- interstitial Cl in non-crystalline In-Zn oxide of metal ratio In:Zn = 1:3, at a site where it rests at charge -1 as a chloride ion, with Cl bonded to Zn at 2.42 Å, Zn at 2.48 Å, Zn at 2.49 Å, Zn at 2.65 Å, Fermi level at the conduction band minimum, against ½Cl2: r2SCAN (remark: a learned potential made the glass; not checked against measurements; one site in one model) formation energy in charge state -1 -0.24 eV
- (0001)-oriented α-Al2O3 with its surface hydroxylated to 15.3 bridging OH per nm², Si atom (bonded to 2 Cl, and to O of the surface) of intact adsorbed SiCl2, surface coverage 0.73 nm⁻²: PBEsol ΔSCF on r²SCAN+rVV10 geometries (remark: not checked against measurements) XPS chemical shift of Si 2p3/2 vs. Si bonded to 2 Cl in SiCl2(g) -3.36 eV